Relaxed structures from a DFT study of rock-salt MgO with 4 B for Mg and 2 Mg vacancies in 16 formula units; lowest arrangement found, stress-free

They can include metastable forms, forms that only their symmetry keeps from distorting, and reference structures, such as a clean host or a free molecule. Many lattices were held, and may come from another functional. Learned potentials proposed many of the starting structures, and made any amorphous part.

A crystal, started in the rock salt structure (4 B, 10 Mg and 16 O atoms), loosely relaxed in PBEsol with the lattice free:
30
Lattice="3.8015 4.4623 4.3057 3.9829 4.1214 -4.1504 -4.0263 4.348 -3.9694" pbc="T T T"
O 0.049 8.61 -5.703
B 0.54 8.077 -4.524
O 0.025 6.827 -4.116
O 1.675 4.148 -3.953
O 3.959 6.351 -3.984
Mg 3.648 8.404 -4.048
Mg 3.744 4.264 -3.899
O 1.562 8.644 -3.784
O -2.158 4.469 -3.701
O 3.79 10.438 -3.672
Mg 1.871 10.627 -3.745
Mg 0.854 5.586 -2.823
B -1.578 3.866 -2.603
O -1.941 2.575 -2.227
O -0.441 4.349 -1.962
Mg 0.002 2.087 -1.922
Mg 3.857 6.3 -1.942
O 5.897 6.778 -1.831
O 1.922 6.593 -1.669
O 1.749 10.586 -1.654
Mg 3.841 10.593 -1.721
Mg 1.6 8.546 -1.64
O 3.769 8.619 -1.397
B 4.373 8.075 -0.297
Mg 2.008 2.217 0.018
Mg 1.779 6.234 0.211
O 3.92 6.821 0.17
O 1.917 4.298 0.638
B 2.442 3.849 1.855
O 3.503 4.501 2.486

A crystal, started in the rock salt structure (Mg5B2O8), relaxed in PBEsol with the lattice free:
{"group": "Cm", "cell": {"a": 8.563, "b": 11.828, "c": 7.26, "beta": 125.34}, "sites": [["B", "2a", 0.0004, 0, 0.3762], ["B", "2a", 0.3868, 0, 0.1493], ["B", "4b", 0.1961, 0.3206, 0.7604], ["Mg", "2a", 0.2562, 0, 0.7555], ["Mg", "2a", 0.2792, 0.5, 0.5427], ["Mg", "4b", 0.0022, 0.2492, 0.27], ["Mg", "4b", 0.0981, 0.1381, 0.9707], ["Mg", "4b", 0.1389, 0.3795, 0.0349], ["Mg", "4b", 0.3646, 0.1253, 0.4948], ["O", "2a", 0.0453, 0, 0.7909], ["O", "2a", 0.3028, 0.5, 0.2703], ["O", "2a", 0.3088, 0, 0.2683], ["O", "2a", 0.4893, 0, 0.7674], ["O", "4b", 0.0502, 0.2694, 0.7622], ["O", "4b", 0.1054, 0.0994, 0.4494], ["O", "4b", 0.1497, 0.3584, 0.5534], ["O", "4b", 0.2387, 0.2412, 0.2396], ["O", "4b", 0.3622, 0.3452, 0.9655], ["O", "4b", 0.4141, 0.1005, 0.0718]]}

A crystal, started in the rock salt structure (Mg5B2O8), relaxed in r2SCAN+rVV10 with the lattice free:
{"group": "Cm", "cell": {"a": 8.505, "b": 11.753, "c": 7.22, "beta": 125.28}, "sites": [["B", "2a", 0.0004, 0, 0.3766], ["B", "2a", 0.3864, 0, 0.1486], ["B", "4b", 0.1961, 0.3202, 0.7603], ["Mg", "2a", 0.2564, 0, 0.7554], ["Mg", "2a", 0.2791, 0.5, 0.5427], ["Mg", "4b", 0.0029, 0.2491, 0.2701], ["Mg", "4b", 0.0986, 0.1377, 0.9715], ["Mg", "4b", 0.1393, 0.3795, 0.0347], ["Mg", "4b", 0.365, 0.1254, 0.4951], ["O", "2a", 0.0447, 0, 0.7903], ["O", "2a", 0.3025, 0.5, 0.2705], ["O", "2a", 0.3072, 0, 0.2668], ["O", "2a", 0.4899, 0, 0.7669], ["O", "4b", 0.05, 0.2689, 0.7625], ["O", "4b", 0.1059, 0.0997, 0.4508], ["O", "4b", 0.1493, 0.3582, 0.553], ["O", "4b", 0.2393, 0.2415, 0.2401], ["O", "4b", 0.3618, 0.3459, 0.9657], ["O", "4b", 0.4132, 0.1007, 0.0703]]}

A crystal, started in the rock salt structure (Mg5B2O8), relaxed in LDA with the lattice free:
{"group": "Cm", "cell": {"a": 8.46, "b": 11.682, "c": 7.175, "beta": 125.3}, "sites": [["B", "2a", 0.0004, 0, 0.3765], ["B", "2a", 0.3864, 0, 0.1488], ["B", "4b", 0.1961, 0.3203, 0.7602], ["Mg", "2a", 0.2568, 0, 0.7554], ["Mg", "2a", 0.2788, 0.5, 0.5416], ["Mg", "4b", 0.0027, 0.2492, 0.2701], ["Mg", "4b", 0.0987, 0.1377, 0.9719], ["Mg", "4b", 0.1391, 0.3794, 0.0347], ["Mg", "4b", 0.3648, 0.1255, 0.4952], ["O", "2a", 0.0453, 0, 0.7902], ["O", "2a", 0.3018, 0.5, 0.2699], ["O", "2a", 0.3067, 0, 0.2672], ["O", "2a", 0.4905, 0, 0.7669], ["O", "4b", 0.0496, 0.2688, 0.7625], ["O", "4b", 0.1062, 0.0999, 0.4506], ["O", "4b", 0.1487, 0.3586, 0.5521], ["O", "4b", 0.2393, 0.2415, 0.2403], ["O", "4b", 0.3625, 0.3456, 0.9666], ["O", "4b", 0.4136, 0.1011, 0.0705]]}

A crystal, started in the rock salt structure (Mg5B2O8), loosely relaxed in PBEsol with the lattice free:
{"group": "Cm", "cell": {"a": 8.212, "b": 12.057, "c": 7.287, "beta": 123.94}, "sites": [["B", "2a", 0.0087, 0, 0.1494], ["B", "2a", 0.0993, 0.5, 0.3526], ["B", "4b", 0.1991, 0.1999, 0.7595], ["Mg", "2a", 0.2551, 0, 0.7759], ["Mg", "2a", 0.261, 0.5, 0.7658], ["Mg", "4b", 0.1261, 0.3703, 0.0003], ["Mg", "4b", 0.3671, 0.1247, 0.4912], ["Mg", "4b", 0.3753, 0.3687, 0.5044], ["Mg", "4b", 0.4918, 0.2532, 0.2328], ["O", "2a", 0.0013, 0.5, 0.7558], ["O", "2a", 0.1695, 0.5, 0.2209], ["O", "2a", 0.2037, 0, 0.2986], ["O", "2a", 0.4729, 0.5, 0.6975], ["O", "4b", 0.0564, 0.265, 0.7454], ["O", "4b", 0.0926, 0.4008, 0.4463], ["O", "4b", 0.1552, 0.1529, 0.5595], ["O", "4b", 0.2584, 0.2594, 0.2683], ["O", "4b", 0.3582, 0.1569, 0.9507], ["O", "4b", 0.398, 0.4024, 0.0578]]}

A crystal, started in the rock salt structure (Mg5B2O8), loosely relaxed in PBEsol with the lattice free:
{"group": "I4cm", "cell": {"a": 8.347, "c": 8.498}, "sites": [["B", "8c", 0.1919, 0.3081, 0.3024], ["Mg", "4a", 0, 0, 0.2557], ["Mg", "16d", 0.0096, 0.2573, 0.0095], ["O", "4a", 0, 0, 0.0027], ["O", "4b", 0, 0.5, 0.4964], ["O", "8c", 0.2431, 0.2569, 0.4552], ["O", "16d", 0.0604, 0.234, 0.2425]]}

A crystal, started in the rock salt structure (Mg5B2O8), loosely relaxed in PBEsol with the lattice free:
{"group": "R3", "cell": {"a": 11.42, "c": 7.735}, "sites": [["B", "3a", 0, 0, 0.4242], ["B", "9b", 0.0167, 0.7539, 0.0974], ["Mg", "3a", 0, 0, 0.9849], ["Mg", "9b", 0.0084, 0.4935, 0.2477], ["Mg", "9b", 0.1058, 0.4152, 0.9209], ["Mg", "9b", 0.1848, 0.1003, 0.6242], ["O", "3a", 0, 0, 0.7378], ["O", "9b", 0.0019, 0.7223, 0.7497], ["O", "9b", 0.0107, 0.5129, 0.7811], ["O", "9b", 0.0546, 0.1392, 0.4354], ["O", "9b", 0.0719, 0.3967, 0.4103], ["O", "9b", 0.1847, 0.1209, 0.0834]]}

A crystal, started in the rock salt structure (Mg5B2O8), loosely relaxed in PBEsol with the lattice free:
{"group": "Cm", "cell": {"a": 8.653, "b": 11.72, "c": 7.364, "beta": 125.21}, "sites": [["B", "2a", 0.2312, 0.5, 0.6188], ["B", "2a", 0.2519, 0, 0.6492], ["B", "4b", 0.3787, 0.2538, 0.1398], ["Mg", "2a", 0.0052, 0, 0.0566], ["Mg", "2a", 0.4636, 0, 0.2209], ["Mg", "4b", 0.1115, 0.3735, 0.0083], ["Mg", "4b", 0.2571, 0.2547, 0.7519], ["Mg", "4b", 0.3755, 0.1292, 0.4905], ["Mg", "4b", 0.4003, 0.3774, 0.5108], ["O", "2a", 0.2209, 0.5, 0.2588], ["O", "2a", 0.2696, 0, 0.2842], ["O", "2a", 0.4265, 0.5, 0.7372], ["O", "2a", 0.4503, 0, 0.7711], ["O", "4b", 0.1371, 0.3971, 0.5472], ["O", "4b", 0.1603, 0.1034, 0.5778], ["O", "4b", 0.3158, 0.2566, 0.2734], ["O", "4b", 0.364, 0.3564, 0.0314], ["O", "4b", 0.4134, 0.1564, 0.0658], ["O", "4b", 0.489, 0.2435, 0.7334]]}

A crystal, started in the rock salt structure (4 B, 10 Mg and 16 O atoms), loosely relaxed in PBEsol with the lattice free:
30
Lattice="4.2971 4.2684 4.1503 4.312 4.2162 -4.113 -4.2845 4.2036 -4.0981" pbc="T T T"
O 0.412 8.328 -6.259
Mg -0.116 6.308 -6.136
O -0.013 6.212 -4.083
O 4.322 6.333 -4.067
Mg 2.092 6.385 -4.081
Mg -0.049 4.238 -4.036
Mg 4.263 8.449 -3.941
O -2.078 4.336 -3.63
O 2.362 8.29 -3.501
B -2.614 3.754 -2.509
B 1.726 8.956 -2.517
Mg 0.068 2.176 -2.087
O 2.213 5.81 -2.077
Mg -0.059 6.567 -2.071
O -2.07 2.578 -2.001
O 0.382 4.243 -2.033
O 0.498 8.529 -1.984
O 4.79 8.479 -1.96
O 2.192 10.161 -1.958
Mg 4.382 6.095 -1.874
B 1.624 4.664 -1.577
B 6.041 7.998 -1.51
O 2.039 4.186 -0.361
O 6.593 8.628 -0.433
Mg 2.167 2.188 0.025
O 0.26 6.368 0.028
O 4.161 6.549 0.049
Mg 2.269 6.187 0.105
O 2.196 2.614 2.037
Mg 4.25 4.288 4.063

A crystal, started in the rock salt structure (Mg5B2O8), relaxed in PBEsol with the lattice free:
{"group": "Cm", "cell": {"a": 8.603, "b": 11.908, "c": 7.312, "beta": 125.33}, "sites": [["B", "2a", 0.3798, 0, 0.6195], ["B", "2a", 0.477, 0.5, 0.8532], ["B", "4b", 0.1952, 0.3029, 0.2455], ["Mg", "2a", 0.2512, 0.5, 0.2361], ["Mg", "2a", 0.302, 0, 0.9956], ["Mg", "4b", 0.1128, 0.3798, 0.5018], ["Mg", "4b", 0.1209, 0.1317, 0.4945], ["Mg", "4b", 0.3778, 0.3595, 0.0079], ["Mg", "4b", 0.4964, 0.2489, 0.7518], ["O", "2a", 0.0436, 0.5, 0.2776], ["O", "2a", 0.2705, 0, 0.7077], ["O", "2a", 0.2836, 0.5, 0.7575], ["O", "2a", 0.4802, 0.5, 0.2402], ["O", "4b", 0.0629, 0.245, 0.2562], ["O", "4b", 0.0774, 0.0992, 0.9171], ["O", "4b", 0.1631, 0.3408, 0.0484], ["O", "4b", 0.2364, 0.2577, 0.7299], ["O", "4b", 0.3554, 0.3459, 0.4457], ["O", "4b", 0.4119, 0.1026, 0.5633]]}

A crystal, started in the rock salt structure (Mg5B2O8), relaxed in r2SCAN+rVV10 with the lattice free:
{"group": "Cm", "cell": {"a": 8.548, "b": 11.839, "c": 7.269, "beta": 125.35}, "sites": [["B", "2a", 0.3795, 0, 0.6185], ["B", "2a", 0.4777, 0.5, 0.8545], ["B", "4b", 0.1947, 0.3032, 0.2451], ["Mg", "2a", 0.2514, 0.5, 0.2357], ["Mg", "2a", 0.3022, 0, 0.996], ["Mg", "4b", 0.1127, 0.3797, 0.5015], ["Mg", "4b", 0.1213, 0.1316, 0.4944], ["Mg", "4b", 0.3781, 0.3595, 0.0079], ["Mg", "4b", 0.4971, 0.249, 0.7518], ["O", "2a", 0.0436, 0.5, 0.2778], ["O", "2a", 0.2709, 0, 0.7083], ["O", "2a", 0.2837, 0.5, 0.7583], ["O", "2a", 0.4812, 0.5, 0.2406], ["O", "4b", 0.0617, 0.2458, 0.256], ["O", "4b", 0.0781, 0.0995, 0.919], ["O", "4b", 0.1625, 0.3417, 0.0478], ["O", "4b", 0.237, 0.2575, 0.7303], ["O", "4b", 0.3553, 0.3465, 0.4459], ["O", "4b", 0.4105, 0.1029, 0.5612]]}

A crystal, started in the rock salt structure (Mg5B2O8), relaxed in LDA with the lattice free:
{"group": "Cm", "cell": {"a": 8.503, "b": 11.768, "c": 7.226, "beta": 125.36}, "sites": [["B", "2a", 0.3797, 0, 0.6187], ["B", "2a", 0.4768, 0.5, 0.8537], ["B", "4b", 0.1951, 0.3031, 0.2455], ["Mg", "2a", 0.2513, 0.5, 0.235], ["Mg", "2a", 0.302, 0, 0.996], ["Mg", "4b", 0.1127, 0.3795, 0.5014], ["Mg", "4b", 0.121, 0.1315, 0.4948], ["Mg", "4b", 0.378, 0.3596, 0.0077], ["Mg", "4b", 0.4967, 0.2489, 0.7517], ["O", "2a", 0.0443, 0.5, 0.2778], ["O", "2a", 0.2707, 0, 0.7084], ["O", "2a", 0.2824, 0.5, 0.7573], ["O", "2a", 0.4815, 0.5, 0.2404], ["O", "4b", 0.0619, 0.2454, 0.2566], ["O", "4b", 0.0776, 0.0998, 0.9183], ["O", "4b", 0.1627, 0.3416, 0.0475], ["O", "4b", 0.237, 0.2574, 0.7306], ["O", "4b", 0.3561, 0.3465, 0.4469], ["O", "4b", 0.4109, 0.1033, 0.5614]]}
